First-principles data

HSE06 hybrid DFT gives the (11-20) surface of TiSiC2 in R3m (6.3 Å film) a calculated band gap of 1.58 eV.

PBE0@PBE gives BiSbI6 in P312 a calculated band gap of 3.06 eV.

optB86b-vdW gives WMo2 in Fmmm a calculated band gap of 0.00 eV.

DFT (PBEsol) gives Nb2NiS5 in #63 a calculated band gap of 0.00 eV.